formula  case  method  remark  excess s-electron population in the atomic sphere over that of the same atom in the absence of the defect
a-InGaZnO<sub>4</sub>  In atom (with a share of the trapped electrons; neighbours O at 2.07, 2.19, 2.33 and 2.43 Å; nearest metal In at 2.92 Å; 2.65 Å from the defect) at interstitial H (charge -1; as a hydroxyl; nearest metals Zn at 2.4 Å, Ga at 2.6 Å, In at 2.6 Å, In at 2.9 Å and Zn at 3.2 Å)  r2SCAN  a learned potential made the glass; it may ionize in a larger cell; metals trap two of the electrons, and in HSE06 such forms are almost never as stable as charge +1; includes a lasting rearrangement of the glass  0.15